First-principles data

According to r2SCAN + spin-orbit coupling, KBeInF4 (P21/m) has a spin splitting of the valence band of 0.00 meV, a linear-in-k valence-band spin-splitting parameter of 0.00 eV Å, a conduction-electron spin splitting of 0.00 meV and a conduction band spin splitting parameter αc of 0.00 eV Å.